[PBE] NdOCl (neodymium oxychloride) in Cmme, #67, +2% uniaxial strain along [100]: highest spin magnetic moment among all atomic sites = 2.826 Bohr magnetons, elastic strain energy = 2.468 meV per atom, σ_uniaxial (tensile > 0) = 2.218 GPa
[PBE] CeB6 (cerium hexaboride) in Pm-3m, #221, +0.5% uniaxial strain along [111]: highest spin magnetic moment among all atomic sites = 0.690 Bohr magnetons, elastic strain energy = 0.131 meV per atom, σ_uniaxial (tensile > 0) = 0.928 GPa [lab value: unstrained CeB6 (CaB6 type, Pm-3m): ordered moment = 0.7 μB (for Ce, 1.3 K)]
[PBE] Pd5Ni2Cu3B2 in F-43m: highest spin magnetic moment among all atomic sites = 0.230 Bohr magnetons
[PBE+U] Pb3V4O13 in R3m: highest spin magnetic moment among all atomic sites = 0.000 Bohr magnetons
[r²SCAN] CsKMnF4 in P4/mmm: highest spin magnetic moment among all atomic sites = 4.600 Bohr magnetons
[WC] rutile iron(II) fluoride in P42/mnm, #136, +2% biaxial strain in the (001) plane, other dimensions held: highest spin magnetic moment among all atomic sites = 3.778 Bohr magnetons [lab value: unstrained FeF2 (P42/mnm): ordered moment = 4 μB (for Fe, 23 K)]
[vdW-DF-C09] VZrN2Cl in F222, #22: highest spin magnetic moment among all atomic sites = 1.617 Bohr magnetons
[LDA] LiCrTiO4 (lithium chromium titanate) in Imma, #74, +1.6% biaxial strain in the (010) plane: highest spin magnetic moment among all atomic sites = 2.460 Bohr magnetons